Formula & Space group & System & Method & E_surf [J m⁻²] \\
\hline
TaNb2Ru5 & Pbam & (100) surface, 10.8 Å film & DFT-PBEsol & 3.10 \\
BaPd2Au & R-3m, No. 166 & (11-20) facet, film thickness 9.2 Å & PET-OMAD-S (machine-learned potential) & 0.93 \\